{"formula": "Hf4Zr4C7N", "sg": "Cm", "xc": "r2SCAN+SOC", "density of states within about 0.4 eV of the Fermi energy [states/eV per atom]": 0.149}
{"formula": "MgVI4", "sg": "R-3m", "case": "barium at the magnesium position, substitution level 1/4", "xc": "r2SCAN+D3(BJ)", "energy of substitution [eV]": -1.14}
{"formula": "NaPoSe2", "sg": "I41/amd", "xc": "r2SCAN+SOC", "calculated energy gap [eV]": 0.00}
{"formula": "VO (vanadium monoxide)", "sg": "P4/nmm", "case": "(100)-oriented surface, 7.0 Å thick layer", "xc": "LDA", "E_vac − E_F [eV]": 3.94}
{"formula": "beta-Ti3Au", "sg": "Pm-3n", "case": "Ta substituting for Au, 1 in 8", "xc": "PBEsol", "energy of substitution [eV]": 2.16}
{"formula": "MgHg2S3 (100)", "sg": "Cmc2_1", "case": "6.1 Å thick layer", "xc": "N12", "VBM depth below vacuum [eV]": 5.98}
{"formula": "Sr2Rh4Sn3Sb", "sg": "C222", "case": "Ga substituting for Sn (5-fold site), 1 in 9", "xc": "LDA", "density of states within about 0.4 eV of the Fermi energy [states/eV per atom]": 0.559}
{"formula": "BaScAu", "sg": "P4/nmm", "xc": "PET-OMAD-S (machine-learned potential)", "heat of formation [eV per atom]": -0.51}
{"formula": "TaRh2Zn", "sg": "I4/mmm", "case": "copper at the zinc position, substitution level 1/8", "xc": "PBEsol", "energy of substitution [eV]": 0.45}
{"formula": "BaTa2O6 (barium metatantalate)", "sg": "C2/m", "case": "(110)-oriented surface, 14.3 Å thick layer", "xc": "r2SCAN+D3(BJ)-ATM", "VBM depth below vacuum [eV]": 6.88}
{"formula": "Mo2VSnS8", "sg": "Imm2", "xc": "PBEsol+DMFT", "largest long-lived d-shell local moment in the paramagnetic state [μ_B]": 0.944, "largest instantaneous d-shell magnetic moment [μ_B]": 1.933, "mass enhancement m*/m": 2.033}
{"formula": "HfTa5Mo6", "sg": "Immm", "xc": "PBEsol", "atomic volume [A^3/atom]": 16.5}
{"formula": "Sc5Sb4S", "sg": "I4/mmm", "case": "(100) surface, 4.0 Å film", "xc": "r2SCAN", "E_vac − E_F [eV]": 3.87}
{"formula": "GaB5P6", "sg": "P1", "case": "silicon at the boron position (site 3 of 5), substitution level 1/10", "xc": "LDA", "remark": "doubtful: it includes the strain energy of another functional's geometry", "energy of substitution [eV]": 1.54}
{"formula": "TiRh2 (100)", "sg": "Pnma", "case": "10.5 Å thick layer", "xc": "r2SCAN-L", "density of states within about 0.2 eV of the Fermi energy [states/eV per atom]": 0.769}
{"formula": "alpha-arsenic telluride", "sg": "C2/m", "case": "copper at the tellurium position (site 3 of 3), substitution level 1/18", "xc": "HSE06", "calculated largest gap near E_F [eV]": 0.575, "calculated energy of the lowest unoccupied state relative to the highest occupied state [eV]": 0.000, "expt.": "undoped As2Te3 (C2/m): band gap = 1.0 eV (298 K)"}